Relaxed structures from a DFT study of Mg at the coincidence interface of Ru(0001) with bcc Ta(110)

They can include metastable forms and reference structures, such as a clean host or a free molecule. Learned potentials proposed many of the starting structures, and made any amorphous part.

A periodic cell (MgRu83Ta40), relaxed in r2SCAN with the first 22 atoms held:
124
Lattice="-4.0563 7.0257 0 -6.7605 -7.0257 0 -0.5443 -0.341 24.4468" pbc="T T T"
Ta -5.84 -5.061 20.402
Ta -8.843 -3.606 20.443
Ta -6.482 -2.196 20.449
Ta -9.472 -0.865 20.43
Ta -4.063 -0.865 20.43
Ta -7.08 0.648 20.432
Ta -1.671 0.648 20.432
Ta -4.488 1.965 20.402
Ta -7.491 3.42 20.443
Ta -5.131 4.83 20.449
Ru -6.695 -4.581 22.696
Ru -5.197 -2.349 22.712
Ru -7.977 -2.241 22.729
Ru -2.569 -2.241 22.729
Ru -9.255 0.135 22.736
Ru -3.846 0.135 22.736
Ru -7.994 2.344 22.735
Ru -2.585 2.344 22.735
Ru -5.344 2.445 22.696
Ru -3.846 4.677 22.712
Ru -6.494 -0.021 22.759
Ru -1.085 -0.021 22.759
Ru -6.039 -5.844 0.423
Ru -7.423 -3.503 0.419
Ru -4.711 -3.525 0.41
Ru -8.755 -1.158 0.433
Ru -6.038 -1.19 0.421
Ru -3.348 -1.154 0.421
Ru -7.369 1.16 0.44
Ru -4.688 1.182 0.43
Ru -1.961 1.163 0.448
Ru -6.07 3.524 0.42
Ru -3.358 3.501 0.411
Ru -4.685 5.836 0.422
Ru -6.05 -4.286 2.525
Ru -7.397 -1.951 2.528
Ru -4.684 -1.959 2.521
Ru -1.991 -1.95 2.523
Ru -8.743 0.392 2.533
Ru -6.035 0.383 2.542
Ru -3.333 0.392 2.533
Ru -0.625 0.383 2.545
Ru -7.398 2.733 2.525
Ru -4.699 2.738 2.529
Ru -1.991 2.731 2.539
Ru -3.334 5.07 2.527
Ru -6.045 -5.845 4.66
Ru -7.391 -3.525 4.664
Ru -4.691 -3.513 4.684
Ru -8.745 -1.173 4.693
Ru -6.031 -1.169 4.66
Ru -3.336 -1.174 4.672
Ru -7.387 1.175 4.661
Ru -4.691 1.171 4.673
Ru -1.984 1.173 4.683
Ru -6.04 3.511 4.678
Ru -3.34 3.507 4.664
Ru -4.693 5.854 4.663
Ru -6.04 -4.295 6.82
Ru -7.37 -1.966 6.761
Ru -1.97 -1.959 6.815
Ru -4.678 -1.947 6.817
Ru -8.749 0.393 6.769
Ru -6.052 0.389 6.824
Ru -3.338 0.385 6.809
Ru -0.631 0.391 6.817
Ru -7.392 2.737 6.821
Ru -4.682 2.73 6.818
Ru -1.984 2.754 6.835
Ru -3.339 5.073 6.77
Ru -6.061 -5.842 8.928
Ru -4.693 -3.503 8.934
Ru -5.999 -1.163 8.932
Ru -3.29 -1.191 8.907
Ru -7.4 1.198 8.924
Ru -4.688 1.173 8.918
Ru -2.005 1.183 8.924
Ru -6.034 3.491 8.933
Ru -3.347 3.516 8.942
Ru -4.698 5.867 8.927
Ru -7.367 -3.553 8.956
Mg -8.684 -1.193 8.961
Ru -6.097 0.453 11.019
Ru -5.991 -4.394 11.082
Ru -10.002 -1.896 11.126
Ru -4.596 -1.888 11.056
Ru -8.766 0.295 11.139
Ru -3.365 0.334 11.06
Ru -0.7 0.463 11.051
Ru -4.652 2.644 11.092
Ru -7.424 2.774 11.092
Ru -2.015 2.771 11.078
Ru -5.885 4.992 11.088
Ru -7.158 -2.071 11.219
Ta -7.424 -4.331 13.36
Ta -5.037 -2.946 13.361
Ta -8.074 -1.475 13.407
Ta -2.651 -1.479 13.374
Ta -10.887 -0.16 13.39
Ta -5.476 -0.16 13.366
Ta -8.478 1.336 13.376
Ta -3.05 1.326 13.373
Ta -6.072 2.701 13.355
Ta -3.69 4.073 13.358
Ta -5.94 -5.004 15.735
Ta -8.897 -3.626 15.728
Ta -9.463 -0.801 15.737
Ta -4.054 -0.803 15.724
Ta -6.996 0.589 15.738
Ta -1.594 0.587 15.744
Ta -4.585 2.021 15.728
Ta -7.548 3.401 15.725
Ta -5.144 4.817 15.746
Ta -6.488 -2.209 15.76
Ta -7.396 -4.325 18.057
Ta -4.99 -2.906 18.073
Ta -7.954 -1.525 18.075
Ta -2.546 -1.524 18.071
Ta -10.947 -0.096 18.073
Ta -5.536 -0.098 18.069
Ta -8.49 1.303 18.074
Ta -3.084 1.303 18.071
Ta -6.043 2.702 18.05
Ta -3.639 4.12 18.072

A periodic cell (MgRu83Ta40), relaxed in r2SCAN with the first 22 atoms held:
124
Lattice="-4.0563 7.0257 0 -6.7605 -7.0257 0 -0.5443 -0.341 24.4468" pbc="T T T"
Ta -5.84 -5.061 20.402
Ta -8.843 -3.606 20.443
Ta -6.482 -2.196 20.449
Ta -9.472 -0.865 20.43
Ta -4.063 -0.865 20.43
Ta -7.08 0.648 20.432
Ta -1.671 0.648 20.432
Ta -4.488 1.965 20.402
Ta -7.491 3.42 20.443
Ta -5.131 4.83 20.449
Ru -6.695 -4.581 22.696
Ru -5.197 -2.349 22.712
Ru -7.977 -2.241 22.729
Ru -2.569 -2.241 22.729
Ru -9.255 0.135 22.736
Ru -3.846 0.135 22.736
Ru -7.994 2.344 22.735
Ru -2.585 2.344 22.735
Ru -5.344 2.445 22.696
Ru -3.846 4.677 22.712
Ru -6.494 -0.021 22.759
Ru -1.085 -0.021 22.759
Ru -6.045 -5.842 0.423
Ru -7.43 -3.501 0.416
Ru -4.716 -3.523 0.416
Ru -8.763 -1.154 0.415
Ru -6.045 -1.189 0.427
Ru -3.353 -1.154 0.423
Ru -7.376 1.162 0.443
Ru -4.693 1.184 0.424
Ru -1.968 1.162 0.439
Ru -6.077 3.526 0.417
Ru -3.363 3.502 0.425
Ru -4.692 5.836 0.422
Ru -6.061 -4.286 2.526
Ru -7.409 -1.951 2.532
Ru -4.696 -1.956 2.526
Ru -2 -1.95 2.536
Ru -8.752 0.393 2.527
Ru -6.046 0.381 2.532
Ru -3.345 0.392 2.541
Ru -0.637 0.384 2.528
Ru -7.412 2.73 2.524
Ru -4.71 2.741 2.532
Ru -2.002 2.73 2.53
Ru -3.343 5.069 2.527
Ru -6.057 -5.854 4.674
Ru -7.405 -3.514 4.667
Ru -4.708 -3.513 4.675
Ru -8.756 -1.167 4.663
Ru -6.058 -1.173 4.675
Ru -3.351 -1.172 4.681
Ru -7.409 1.169 4.674
Ru -4.709 1.165 4.66
Ru -1.998 1.164 4.665
Ru -6.064 3.512 4.665
Ru -3.355 3.511 4.695
Ru -4.708 5.861 4.66
Ru -6.055 -4.297 6.818
Ru -7.406 -1.967 6.822
Ru -4.704 -1.953 6.811
Ru -1.983 -1.967 6.818
Ru -8.765 0.383 6.816
Ru -6.067 0.39 6.811
Ru -3.355 0.393 6.823
Ru -0.66 0.395 6.808
Ru -7.415 2.733 6.817
Ru -4.712 2.722 6.772
Ru -2.003 2.734 6.78
Ru -3.353 5.083 6.771
Ru -6.076 -5.869 8.926
Ru -7.387 -3.524 8.935
Ru -4.716 -3.506 8.927
Ru -8.72 -1.175 8.916
Ru -6.051 -1.158 8.922
Ru -3.321 -1.191 8.905
Ru -4.73 1.133 8.933
Ru -7.444 1.17 8.927
Ru -2.018 1.154 8.931
Ru -6.09 3.491 8.93
Ru -4.723 5.899 8.93
Mg -3.387 3.526 8.996
Ru -6.025 -4.359 11.074
Ru -7.286 -2.02 11.062
Ru -4.655 -1.887 11.065
Ru -8.812 0.344 11.062
Ru -3.411 0.336 11.059
Ru -6.148 0.443 11.056
Ru -0.746 0.468 11.085
Ru -7.451 2.775 11.078
Ru -5.926 4.985 11.057
Ru -10.066 -1.834 11.157
Ru -4.7 2.642 11.183
Ru -2.037 2.814 11.173
Ta -7.406 -4.309 13.357
Ta -4.991 -2.951 13.357
Ta -8.021 -1.468 13.384
Ta -2.617 -1.459 13.361
Ta -5.432 -0.15 13.379
Ta -10.836 -0.144 13.396
Ta -8.434 1.333 13.371
Ta -3.026 1.322 13.387
Ta -6.054 2.714 13.363
Ta -3.645 4.072 13.382
Ta -5.914 -5.003 15.733
Ta -8.875 -3.622 15.742
Ta -6.467 -2.203 15.738
Ta -9.431 -0.803 15.732
Ta -4.028 -0.796 15.726
Ta -6.977 0.597 15.743
Ta -1.569 0.592 15.75
Ta -4.565 2.027 15.737
Ta -7.532 3.41 15.732
Ta -5.122 4.826 15.743
Ta -7.386 -4.323 18.057
Ta -4.983 -2.9 18.07
Ta -7.94 -1.523 18.073
Ta -2.535 -1.521 18.07
Ta -10.934 -0.095 18.07
Ta -5.525 -0.093 18.068
Ta -8.481 1.307 18.072
Ta -3.073 1.307 18.075
Ta -6.036 2.706 18.054
Ta -3.628 4.125 18.074

A periodic cell (MgRu83Ta40), relaxed in r2SCAN with the first 22 atoms held:
124
Lattice="-4.0563 7.0257 0 -6.7605 -7.0257 0 -0.5443 -0.341 24.4468" pbc="T T T"
Ta -5.84 -5.061 20.402
Ta -8.843 -3.606 20.443
Ta -6.482 -2.196 20.449
Ta -9.472 -0.865 20.43
Ta -4.063 -0.865 20.43
Ta -7.08 0.648 20.432
Ta -1.671 0.648 20.432
Ta -4.488 1.965 20.402
Ta -7.491 3.42 20.443
Ta -5.131 4.83 20.449
Ru -6.695 -4.581 22.696
Ru -5.197 -2.349 22.712
Ru -7.977 -2.241 22.729
Ru -2.569 -2.241 22.729
Ru -9.255 0.135 22.736
Ru -3.846 0.135 22.736
Ru -7.994 2.344 22.735
Ru -2.585 2.344 22.735
Ru -5.344 2.445 22.696
Ru -3.846 4.677 22.712
Ru -6.494 -0.021 22.759
Ru -1.085 -0.021 22.759
Ru -6.044 -5.844 0.422
Ru -7.426 -3.505 0.434
Ru -4.715 -3.527 0.41
Ru -8.761 -1.159 0.417
Ru -6.042 -1.193 0.42
Ru -3.354 -1.16 0.422
Ru -7.374 1.159 0.44
Ru -4.691 1.181 0.426
Ru -1.965 1.158 0.441
Ru -6.074 3.522 0.424
Ru -3.362 3.499 0.411
Ru -4.689 5.835 0.428
Ru -6.057 -4.291 2.533
Ru -7.405 -1.955 2.528
Ru -4.695 -1.963 2.533
Ru -1.996 -1.955 2.528
Ru -8.751 0.386 2.524
Ru -6.042 0.379 2.53
Ru -3.343 0.383 2.528
Ru -0.635 0.378 2.543
Ru -7.406 2.724 2.525
Ru -4.708 2.735 2.527
Ru -1.999 2.725 2.53
Ru -3.342 5.062 2.534
Ru -6.049 -5.869 4.657
Ru -7.406 -3.526 4.695
Ru -4.697 -3.52 4.669
Ru -8.763 -1.175 4.663
Ru -6.044 -1.175 4.662
Ru -3.353 -1.184 4.675
Ru -7.405 1.162 4.677
Ru -4.701 1.164 4.671
Ru -2.001 1.155 4.661
Ru -6.053 3.502 4.677
Ru -3.358 3.506 4.664
Ru -4.696 5.846 4.681
Ru -6.044 -4.312 6.774
Ru -7.397 -1.965 6.769
Ru -4.705 -1.968 6.831
Ru -1.989 -1.969 6.809
Ru -8.762 0.373 6.806
Ru -6.061 0.383 6.815
Ru -3.355 0.373 6.809
Ru -0.652 0.395 6.818
Ru -7.409 2.729 6.822
Ru -4.701 2.717 6.823
Ru -2.01 2.718 6.774
Ru -3.337 5.058 6.824
Ru -6.043 -5.913 8.931
Ru -4.69 -3.504 8.944
Ru -8.741 -1.182 8.904
Ru -6.039 -1.16 8.938
Ru -3.315 -1.186 8.905
Ru -4.717 1.137 8.931
Ru -2.038 1.144 8.925
Ru -7.435 1.166 8.924
Ru -6.056 3.481 8.932
Ru -3.385 3.509 8.931
Ru -4.695 5.852 8.923
Mg -7.403 -3.57 8.992
Ru -0.732 0.438 11.044
Ru -4.65 -1.905 11.059
Ru -8.792 0.301 11.061
Ru -3.397 0.315 11.07
Ru -6.137 0.433 11.061
Ru -4.685 2.644 11.074
Ru -7.428 2.765 11.076
Ru -5.92 4.987 11.084
Ru -3.293 5.112 11.05
Ru -5.964 -4.425 11.198
Ru -7.276 -2.082 11.152
Ru -2.076 2.742 11.175
Ta -7.39 -4.275 13.366
Ta -4.983 -2.911 13.383
Ta -8.018 -1.419 13.38
Ta -2.61 -1.436 13.38
Ta -10.839 -0.124 13.371
Ta -5.427 -0.125 13.382
Ta -8.432 1.372 13.377
Ta -3.024 1.36 13.373
Ta -6.039 2.739 13.36
Ta -3.644 4.101 13.367
Ta -5.914 -4.981 15.74
Ta -8.876 -3.594 15.728
Ta -9.445 -0.773 15.742
Ta -4.023 -0.78 15.729
Ta -6.98 0.612 15.74
Ta -1.566 0.612 15.742
Ta -4.56 2.044 15.733
Ta -7.52 3.422 15.732
Ta -5.111 4.839 15.742
Ta -6.465 -2.181 15.751
Ta -7.386 -4.31 18.053
Ta -4.977 -2.894 18.074
Ta -7.943 -1.51 18.074
Ta -2.531 -1.513 18.07
Ta -10.933 -0.083 18.071
Ta -5.523 -0.085 18.068
Ta -8.478 1.314 18.073
Ta -3.071 1.316 18.074
Ta -6.031 2.713 18.054
Ta -3.629 4.134 18.071

A periodic cell (MgRu83Ta40), relaxed in r2SCAN with the first 22 atoms held:
124
Lattice="-4.0563 7.0257 0 -6.7605 -7.0257 0 -0.5443 -0.341 24.4468" pbc="T T T"
Ta -5.84 -5.061 20.402
Ta -8.843 -3.606 20.443
Ta -6.482 -2.196 20.449
Ta -9.472 -0.865 20.43
Ta -4.063 -0.865 20.43
Ta -7.08 0.648 20.432
Ta -1.671 0.648 20.432
Ta -4.488 1.965 20.402
Ta -7.491 3.42 20.443
Ta -5.131 4.83 20.449
Ru -6.695 -4.581 22.696
Ru -5.197 -2.349 22.712
Ru -7.977 -2.241 22.729
Ru -2.569 -2.241 22.729
Ru -9.255 0.135 22.736
Ru -3.846 0.135 22.736
Ru -7.994 2.344 22.735
Ru -2.585 2.344 22.735
Ru -5.344 2.445 22.696
Ru -3.846 4.677 22.712
Ru -6.494 -0.021 22.759
Ru -1.085 -0.021 22.759
Ru -6.047 -5.839 0.422
Ru -7.431 -3.5 0.418
Ru -4.717 -3.524 0.416
Ru -8.763 -1.152 0.416
Ru -6.045 -1.188 0.424
Ru -3.354 -1.153 0.418
Ru -7.378 1.166 0.445
Ru -4.694 1.186 0.423
Ru -6.076 3.527 0.424
Ru -3.365 3.503 0.409
Ru -4.695 5.839 0.421
Ru -1.972 1.165 0.454
Ru -6.063 -4.282 2.538
Ru -4.698 -1.957 2.524
Ru -7.408 -1.945 2.522
Ru -2.001 -1.948 2.535
Ru -8.755 0.394 2.526
Ru -6.048 0.385 2.531
Ru -3.347 0.395 2.532
Ru -0.638 0.385 2.535
Ru -7.411 2.734 2.531
Ru -4.71 2.744 2.539
Ru -2.004 2.735 2.531
Ru -3.345 5.071 2.518
Ru -6.053 -5.849 4.657
Ru -7.406 -3.506 4.67
Ru -4.711 -3.51 4.679
Ru -8.763 -1.167 4.679
Ru -6.056 -1.167 4.676
Ru -3.358 -1.175 4.663
Ru -7.412 1.174 4.669
Ru -4.712 1.179 4.659
Ru -2.003 1.172 4.689
Ru -6.057 3.515 4.685
Ru -3.362 3.523 4.665
Ru -4.701 5.852 4.662
Ru -6.063 -4.299 6.832
Ru -7.402 -1.953 6.812
Ru -4.704 -1.948 6.814
Ru -1.993 -1.946 6.817
Ru -8.769 0.395 6.816
Ru -6.069 0.403 6.81
Ru -3.366 0.386 6.767
Ru -0.654 0.396 6.77
Ru -7.416 2.739 6.818
Ru -4.693 2.729 6.828
Ru -2.01 2.747 6.771
Ru -3.354 5.079 6.812
Ru -6.063 -5.856 8.931
Ru -7.397 -3.501 8.938
Ru -4.715 -3.486 8.926
Ru -8.743 -1.178 8.909
Ru -6.058 -1.159 8.917
Ru -3.333 -1.199 8.914
Ru -7.449 1.184 8.924
Ru -4.753 1.165 8.937
Ru -6.055 3.5 8.926
Ru -3.381 3.57 8.945
Ru -4.691 5.846 8.921
Mg -2.049 1.206 8.986
Ru -5.962 5.009 11.048
Ru -6.045 -4.353 11.068
Ru -7.289 -1.998 11.058
Ru -4.68 -1.889 11.058
Ru -8.841 0.346 11.065
Ru -3.472 0.302 11.149
Ru -6.167 0.478 11.075
Ru -4.681 2.669 11.072
Ru -7.463 2.784 11.083
Ru -3.335 5.163 11.072
Ru -0.807 0.487 11.165
Ru -2.05 2.858 11.207
Ta -6.03 2.727 13.345
Ta -7.366 -4.298 13.379
Ta -4.963 -2.951 13.362
Ta -8.027 -1.465 13.375
Ta -2.592 -1.451 13.383
Ta -5.432 -0.151 13.38
Ta -10.818 -0.133 13.381
Ta -8.405 1.332 13.365
Ta -3.003 1.339 13.377
Ta -3.631 4.077 13.377
Ta -5.901 -5.009 15.731
Ta -8.869 -3.623 15.736
Ta -6.453 -2.207 15.736
Ta -9.411 -0.806 15.746
Ta -4.015 -0.798 15.723
Ta -6.965 0.59 15.743
Ta -4.562 2.027 15.731
Ta -7.515 3.406 15.726
Ta -5.103 4.824 15.739
Ta -1.558 0.591 15.757
Ta -7.38 -4.324 18.055
Ta -4.974 -2.901 18.07
Ta -7.933 -1.525 18.072
Ta -2.526 -1.521 18.069
Ta -10.924 -0.096 18.073
Ta -5.519 -0.095 18.066
Ta -8.475 1.306 18.072
Ta -3.07 1.306 18.075
Ta -6.032 2.703 18.054
Ta -3.624 4.122 18.073

A periodic cell (MgRu83Ta40), relaxed in r2SCAN with the first 22 atoms held:
124
Lattice="-4.0563 7.0257 0 -6.7605 -7.0257 0 -0.5443 -0.341 24.4468" pbc="T T T"
Ta -5.84 -5.061 20.402
Ta -8.843 -3.606 20.443
Ta -6.482 -2.196 20.449
Ta -9.472 -0.865 20.43
Ta -4.063 -0.865 20.43
Ta -7.08 0.648 20.432
Ta -1.671 0.648 20.432
Ta -4.488 1.965 20.402
Ta -7.491 3.42 20.443
Ta -5.131 4.83 20.449
Ru -6.695 -4.581 22.696
Ru -5.197 -2.349 22.712
Ru -7.977 -2.241 22.729
Ru -2.569 -2.241 22.729
Ru -9.255 0.135 22.736
Ru -3.846 0.135 22.736
Ru -7.994 2.344 22.735
Ru -2.585 2.344 22.735
Ru -5.344 2.445 22.696
Ru -3.846 4.677 22.712
Ru -6.494 -0.021 22.759
Ru -1.085 -0.021 22.759
Ru -6.048 -5.845 0.426
Ru -7.433 -3.506 0.417
Ru -4.72 -3.527 0.413
Ru -8.766 -1.158 0.42
Ru -6.047 -1.192 0.424
Ru -3.359 -1.158 0.42
Ru -7.38 1.158 0.441
Ru -4.697 1.181 0.426
Ru -1.972 1.161 0.439
Ru -6.081 3.521 0.42
Ru -3.367 3.498 0.408
Ru -4.696 5.834 0.424
Ru -6.069 -4.291 2.528
Ru -7.416 -1.955 2.521
Ru -4.703 -1.963 2.521
Ru -2.008 -1.956 2.519
Ru -8.76 0.386 2.529
Ru -6.053 0.378 2.533
Ru -3.352 0.387 2.525
Ru -0.643 0.379 2.528
Ru -7.417 2.723 2.527
Ru -4.716 2.735 2.526
Ru -2.008 2.725 2.54
Ru -3.35 5.064 2.521
Ru -6.066 -5.863 4.674
Ru -7.418 -3.523 4.674
Ru -4.715 -3.521 4.67
Ru -8.773 -1.179 4.679
Ru -6.064 -1.178 4.67
Ru -3.365 -1.183 4.665
Ru -7.421 1.16 4.672
Ru -4.717 1.163 4.672
Ru -2.011 1.161 4.665
Ru -6.071 3.502 4.67
Ru -3.367 3.506 4.665
Ru -4.714 5.846 4.665
Ru -6.059 -4.313 6.808
Ru -7.418 -1.96 6.799
Ru -4.717 -1.966 6.812
Ru -2.008 -1.971 6.803
Ru -8.787 0.37 6.832
Ru -6.077 0.388 6.818
Ru -3.378 0.373 6.796
Ru -0.665 0.384 6.801
Ru -7.43 2.725 6.821
Ru -4.723 2.713 6.802
Ru -2.019 2.725 6.822
Ru -3.364 5.074 6.802
Ru -6.107 -5.871 8.944
Ru -7.406 -3.535 8.879
Ru -4.731 -3.509 8.93
Ru -8.754 -1.223 8.928
Ru -6.071 -1.175 8.908
Ru -3.345 -1.198 8.896
Ru -7.456 1.166 8.922
Ru -4.727 1.153 8.94
Ru -2.048 1.159 8.874
Ru -6.068 3.475 8.916
Ru -3.397 3.513 8.87
Ru -4.724 5.849 8.906
Mg -2.078 2.817 11.044
Ru -5.975 4.968 11.036
Ru -6.023 -4.358 11.107
Ru -7.303 -1.998 11.06
Ru -4.674 -1.88 11.064
Ru -8.842 0.319 11.066
Ru -3.437 0.315 11.065
Ru -6.183 0.411 11.068
Ru -0.773 0.398 11.089
Ru -4.751 2.638 11.107
Ru -7.458 2.761 11.072
Ru -3.391 5.209 11.092
Ta -7.32 -4.264 13.405
Ta -4.946 -2.92 13.37
Ta -7.997 -1.448 13.377
Ta -2.571 -1.405 13.367
Ta -10.803 -0.079 13.412
Ta -5.399 -0.106 13.387
Ta -8.386 1.349 13.367
Ta -2.99 1.358 13.378
Ta -6.038 2.76 13.367
Ta -3.655 4.118 13.367
Ta -5.878 -4.985 15.748
Ta -8.857 -3.594 15.733
Ta -6.444 -2.184 15.741
Ta -9.41 -0.784 15.735
Ta -4.005 -0.773 15.729
Ta -1.55 0.625 15.75
Ta -4.541 2.051 15.728
Ta -7.5 3.43 15.734
Ta -5.102 4.855 15.747
Ta -6.95 0.615 15.752
Ta -7.376 -4.31 18.058
Ta -4.968 -2.889 18.073
Ta -7.927 -1.51 18.074
Ta -2.522 -1.506 18.075
Ta -10.921 -0.084 18.073
Ta -5.511 -0.084 18.069
Ta -8.469 1.319 18.077
Ta -3.06 1.321 18.073
Ta -6.023 2.716 18.052
Ta -3.617 4.135 18.073

A periodic cell (MgRu83Ta40), relaxed in r2SCAN with the first 22 atoms held:
124
Lattice="-4.0563 7.0257 0 -6.7605 -7.0257 0 -0.5443 -0.341 24.4468" pbc="T T T"
Ta -5.84 -5.061 20.402
Ta -8.843 -3.606 20.443
Ta -6.482 -2.196 20.449
Ta -9.472 -0.865 20.43
Ta -4.063 -0.865 20.43
Ta -7.08 0.648 20.432
Ta -1.671 0.648 20.432
Ta -4.488 1.965 20.402
Ta -7.491 3.42 20.443
Ta -5.131 4.83 20.449
Ru -6.695 -4.581 22.696
Ru -5.197 -2.349 22.712
Ru -7.977 -2.241 22.729
Ru -2.569 -2.241 22.729
Ru -9.255 0.135 22.736
Ru -3.846 0.135 22.736
Ru -7.994 2.344 22.735
Ru -2.585 2.344 22.735
Ru -5.344 2.445 22.696
Ru -3.846 4.677 22.712
Ru -6.494 -0.021 22.759
Ru -1.085 -0.021 22.759
Ru -6.045 -5.84 0.424
Ru -7.429 -3.499 0.415
Ru -4.716 -3.522 0.413
Ru -8.761 -1.153 0.416
Ru -6.045 -1.188 0.42
Ru -3.354 -1.153 0.418
Ru -7.376 1.165 0.441
Ru -4.693 1.186 0.426
Ru -1.969 1.164 0.442
Ru -6.077 3.526 0.419
Ru -3.364 3.502 0.412
Ru -4.692 5.838 0.425
Ru -6.06 -4.282 2.525
Ru -4.695 -1.955 2.52
Ru -7.407 -1.948 2.534
Ru -2 -1.949 2.524
Ru -8.751 0.395 2.523
Ru -6.045 0.386 2.529
Ru -3.345 0.395 2.526
Ru -0.637 0.386 2.526
Ru -7.41 2.734 2.527
Ru -4.71 2.744 2.529
Ru -2.002 2.734 2.522
Ru -3.343 5.071 2.519
Ru -6.057 -5.849 4.658
Ru -7.41 -3.514 4.666
Ru -4.706 -3.51 4.682
Ru -8.762 -1.166 4.666
Ru -6.052 -1.166 4.666
Ru -3.35 -1.168 4.668
Ru -7.41 1.176 4.675
Ru -4.702 1.18 4.666
Ru -2.003 1.171 4.665
Ru -6.059 3.515 4.678
Ru -3.356 3.517 4.674
Ru -4.705 5.858 4.665
Ru -6.046 -4.295 6.801
Ru -7.399 -1.953 6.808
Ru -4.692 -1.952 6.803
Ru -1.992 -1.951 6.811
Ru -8.765 0.402 6.795
Ru -6.064 0.41 6.796
Ru -3.359 0.388 6.814
Ru -0.656 0.401 6.806
Ru -7.423 2.739 6.837
Ru -4.698 2.738 6.827
Ru -2.017 2.737 6.803
Ru -3.357 5.075 6.797
Ru -8.746 -1.166 8.845
Ru -6.077 -5.849 8.91
Ru -7.416 -3.545 8.861
Ru -3.329 -1.18 8.904
Ru -6.032 -1.145 8.861
Ru -7.442 1.165 8.934
Ru -4.723 1.164 8.921
Ru -2.034 1.197 8.922
Ru -6.059 3.506 8.927
Ru -3.346 3.544 8.936
Ru -4.703 5.868 8.912
Ru -4.738 -3.481 8.954
Mg -7.242 -2.039 10.977
Ru -10.068 -1.873 11.048
Ru -0.733 0.465 11.045
Ru -5.979 -4.42 11.137
Ru -4.587 -1.898 11.1
Ru -8.841 0.346 11.051
Ru -3.413 0.368 11.066
Ru -6.121 0.491 11.1
Ru -4.679 2.673 11.062
Ru -7.458 2.77 11.084
Ru -2.065 2.759 11.129
Ru -5.94 5.014 11.064
Ta -7.384 -4.329 13.369
Ta -4.944 -2.973 13.369
Ta -2.605 -1.451 13.387
Ta -5.435 -0.165 13.39
Ta -10.842 -0.142 13.375
Ta -8.401 1.299 13.391
Ta -3.036 1.334 13.388
Ta -6.029 2.721 13.353
Ta -3.617 4.085 13.357
Ta -8.021 -1.46 13.451
Ta -5.906 -5.004 15.74
Ta -8.873 -3.626 15.739
Ta -6.463 -2.211 15.746
Ta -9.426 -0.803 15.731
Ta -4.02 -0.802 15.738
Ta -1.566 0.588 15.747
Ta -4.56 2.025 15.74
Ta -7.51 3.402 15.735
Ta -5.111 4.818 15.74
Ta -6.971 0.583 15.76
Ta -7.384 -4.329 18.058
Ta -4.979 -2.901 18.073
Ta -7.937 -1.528 18.075
Ta -2.528 -1.52 18.073
Ta -10.926 -0.099 18.069
Ta -5.522 -0.095 18.075
Ta -8.478 1.307 18.08
Ta -3.069 1.308 18.074
Ta -6.034 2.702 18.054
Ta -3.627 4.12 18.075
